Computed values

MoOBr2/MoSi2(110) (tetragonal phase, Mo/Si-terminated) / rev-vdW-DF2 / Mo-O bond length within the adsorbate: 2.05 Å